{"compound": "a-InGaZnO4 (low density, 5.53 g/cc)", "system": "In atom (neighbours O at 2.03, 2.08, 2.18 and 2.23 Å; H at 1.94 Å; nearest metal In at 3.06 Å; 1.94 Å from the defect) at an O vacancy holding one H (charge +1; as H on metal; the missing O was bonded to 4 In; nearest metals In at 2.2 Å, In at 2.3 Å, In at 2.5 Å, In at 2.5 Å and Ga at 3.5 Å)", "method": "HSE06 on r²SCAN geometries", "remark": "such values missed their lab check, which had only other elements; a learned potential made the glass", "quadrupole coupling C_Q of ¹¹⁵In [MHz]": -256, "field-gradient asymmetry η": 0.82}